Simulation summary

| formula | case | functional | remark | result |
|---|---|---|---|---|
| gaseous PtCl4 | name: platinum tetrachloride | ωB97M-V//ωB97X-D3(BJ) | - | change in the anion's energy on relaxing from the neutral's geometry -0.17 eV |
| gaseous Cu(CO) | name: carbonylcopper | ωB97M-V//ωB97X-D3(BJ) | a ground state's spin is unsure | change in the anion's energy on relaxing from the neutral's geometry (the anion is in loosely held pieces) -0.27 eV |
| gaseous PtH | name: platinum monohydride | ωB97M-V//ωB97X-D3(BJ) | - | change in the anion's energy on relaxing from the neutral's geometry 0.00 eV |
| gaseous TiCl(NMe2) | name: chloro(dimethylamido)titanium | ωB97M-V//ωB97X-D3(BJ) | a ground state's spin is unsure | change in the anion's energy on relaxing from the neutral's geometry -0.13 eV |
| gaseous CoCl(CO) | name: carbonylchlorocobalt | ωB97M-V//ωB97X-D3(BJ) | spin-contaminated | change in the anion's energy on relaxing from the neutral's geometry -0.25 eV |
| gaseous ZrCpF | name: (cyclopentadienyl)fluorozirconium | ωB97M-V//ωB97X-D3(BJ) | a ground state's spin is unsure | change in the anion's energy on relaxing from the neutral's geometry -0.02 eV |
| gaseous TeO2Br | name: bromodioxotellurium | ωB97M-V//ωB97X-D3(BJ) | - | change in the anion's energy on relaxing from the neutral's geometry -0.31 eV |
| gaseous ScH | name: scandium monohydride | ωB97M-V//ωB97X-D3(BJ) | a ground state's spin is unsure; spin-contaminated | change in the anion's energy on relaxing from the neutral's geometry -0.09 eV |
| gaseous AlO2 | name: aluminium dioxide | ωB97M-V//ωB97X-D3(BJ) | - | change in the anion's energy on relaxing from the neutral's geometry -0.18 eV |
| gaseous SbOBr2 | name: dibromooxoantimony | ωB97M-V//ωB97X-D3(BJ) | - | change in the anion's energy on relaxing from the neutral's geometry -0.47 eV |
| gaseous Mo(NtBu)H | name: (tert-butylimido)hydridomolybdenum | ωB97M-V//ωB97X-D3(BJ) | a ground state's spin is unsure | change in the anion's energy on relaxing from the neutral's geometry -0.04 eV |
| gaseous RuMe2 | name: dimethylruthenium | ωB97M-V//ωB97X-D3(BJ) | a ground state's spin is unsure | change in the anion's energy on relaxing from the neutral's geometry -0.33 eV |
| gaseous Rh(CO)(CNMe) | name: carbonyl(methyl isocyanide)rhodium | ωB97M-V//ωB97X-D3(BJ) | - | change in the anion's energy on relaxing from the neutral's geometry -0.60 eV |
| gaseous CoCl2(C2H4) | name: dichloro(ethylene)cobalt | ωB97M-V//ωB97X-D3(BJ) | - | change in the anion's energy on relaxing from the neutral's geometry -0.48 eV |
| gaseous YCp3 | name: tris(cyclopentadienyl)yttrium | ωB97M-V//ωB97X-D3(BJ) | more diffuse functions might bind the anion more | change in the anion's energy on relaxing from the neutral's geometry -0.10 eV |
| gaseous Mn(MeCp)(CO)2 | name: dicarbonyl(methylcyclopentadienyl)manganese | ωB97M-V//ωB97X-D3(BJ) | a ground state's spin is unsure; spin-contaminated | change in the anion's energy on relaxing from the neutral's geometry -0.27 eV |
| gaseous MnCl(CO)5 | name: pentacarbonylchloromanganese | ωB97M-V//ωB97X-D3(BJ) | - | change in the anion's energy on relaxing from the neutral's geometry -0.89 eV |
| gaseous RuF4 | name: ruthenium tetrafluoride | ωB97M-V//ωB97X-D3(BJ) | - | change in the anion's energy on relaxing from the neutral's geometry -0.39 eV |
| gaseous NI2 | name: nitrogen diiodide | ωB97M-V//ωB97X-D3(BJ) | - | change in the anion's energy on relaxing from the neutral's geometry (the anion is in loosely held pieces) -0.29 eV |
| gaseous RuH | name: ruthenium monohydride | ωB97M-V//ωB97X-D3(BJ) | spin-contaminated | change in the anion's energy on relaxing from the neutral's geometry 0.00 eV |
| gaseous WOBr | name: bromooxotungsten | ωB97M-V//ωB97X-D3(BJ) | a ground state's spin is unsure | change in the anion's energy on relaxing from the neutral's geometry -0.10 eV |
| gaseous In(CH2tBu)Cl2 | name: dichloro(neopentyl)indium | ωB97M-V//ωB97X-D3(BJ) | - | change in the anion's energy on relaxing from the neutral's geometry -1.47 eV |
| gaseous MnO3Cl | name: chlorotrioxomanganese | ωB97M-V//ωB97X-D3(BJ) | - | change in the anion's energy on relaxing from the neutral's geometry -0.26 eV |
| gaseous CuI2 | name: copper diiodide | ωB97M-V//ωB97X-D3(BJ) | - | change in the anion's energy on relaxing from the neutral's geometry -0.05 eV |
| gaseous CrOCl4 | name: tetrachlorooxochromium | ωB97M-V//ωB97X-D3(BJ) | spin-contaminated; not a one-electron transition, so may not be a spectrum's first strong band | change in the anion's energy on relaxing from the neutral's geometry -1.03 eV |
| gaseous WMe5 | name: pentamethyltungsten | ωB97M-V//ωB97X-D3(BJ) | spin-contaminated | change in the anion's energy on relaxing from the neutral's geometry -0.81 eV |
| gaseous Rh(O2CH)2 | name: bis(formato)rhodium | ωB97M-V//ωB97X-D3(BJ) | - | change in the anion's energy on relaxing from the neutral's geometry -0.10 eV |
| gaseous FeCpCl | name: chloro(cyclopentadienyl)iron | ωB97M-V//ωB97X-D3(BJ) | - | change in the anion's energy on relaxing from the neutral's geometry -0.03 eV |
| gaseous ReCl3 | name: rhenium trichloride | ωB97M-V//ωB97X-D3(BJ) | a ground state's spin is unsure; the ion may have a lower form | change in the anion's energy on relaxing from the neutral's geometry -0.16 eV |
| gaseous FeOCl | name: chlorooxoiron | ωB97M-V//ωB97X-D3(BJ) | a ground state's spin is unsure | change in the anion's energy on relaxing from the neutral's geometry -0.07 eV |
| gaseous Mo(MeCp)(CO)2 | name: dicarbonyl(methylcyclopentadienyl)molybdenum | ωB97M-V//ωB97X-D3(BJ) | - | change in the anion's energy on relaxing from the neutral's geometry -0.19 eV |
| gaseous TiCl(OMe)2 | name: chlorodimethoxotitanium | ωB97M-V//ωB97X-D3(BJ) | a ground state's spin is unsure | change in the anion's energy on relaxing from the neutral's geometry -0.19 eV |